First-principles data

Formula	Space group	System	Method	Cell volume per atom [Å^3/atom]
RuCo2AlC	P4/mmm	-	MACE-MPA-0 (machine-learned potential)	11.2
Cu₇Pd₃	C2/m, monoclinic	uniaxial strain ε = -2.4% along [001]	GGA-PBEsol	12.3
RhAgRu6	P2/m	-	GGA-PBEsol	13.8
Pt3Pd2Cu	P-3m1	at 3 GPa	vdW-DF-C09	14.2
Y₅Si₂O₁₂	C2/m, monoclinic	-	r²SCAN	12.2
SnAl₈	I4/mmm, tetragonal	-	r2SCAN+rVV10	17.1
AlMn₄Ti	F-43m, cubic	under biaxial strain of -4.5% in the (111) plane	r²SCAN	11.5
AgNa₂CsO₂	I4/mmm, tetragonal	-	r2SCANh	18.9
Zr3Ti3N	P1	at 1.5 GPa	MACE-MPA-0 (machine-learned potential)	17.9
BaCF	C2/m	-	PET-MAD-S 1.6 (machine-learned potential)	21.5
InCdRbI₄Br₂	C2, monoclinic	under biaxial strain of -1.5% in the (001) plane	r²SCAN	42.2
Cu4Al	P213	+3% biaxial strain in the (001) plane	r²SCAN	12.5